Simulation summary

[DFT (PBEsol)] monoclinic Mg2Au3Hg4 [C2/m]: average distance between Hg and its 12 nearest neighbours = 3.035 Å